Calculations on Zr substituting for Mo in A15 Mo3Sn (space group Pm-3n) (1 in 24) with DFT (r2SCAN) yield a lattice constant a of 5.112 Å, a mean distance from the doped site to its 14 nearest neighbours of 2.995 Å and a change in volume per atom of 1.068 %. With hybrid DFT (HSE06), we obtain for a Pd substitutional on Ta (Pd_Ta) in LaO4Ta (space group Cmc21) (doped with 25% palladium) a lattice constant a of 3.898 Å, a lattice constant b of 14.79 Å, a lattice constant c of 5.614 Å, a mean distance from the doped site to its 6 nearest neighbours of 1.983 Å and a change in volume per atom of -1.529 %.